DFT results

Calculations on SnGeTi2O8 [Pmmm] with AM05 yield an effective mass of electrons of 0.42 m0.
With WC, we obtain for Ga2PN [P-4m2] a calculated band gap Eg of 0.00 eV.
With optB88-vdW, we obtain for an isolated sheet of PtHfS2Se2 [Pm] (2 layers) (remark: doubtful: the gap is so narrow that the bands may be inverted) an effective mass of electrons of 0.48 m0.
Calculations on BaAl2TiO6 [R-3] with MACE-MPA-0 (machine-learned potential) yield a B0 of 104 GPa.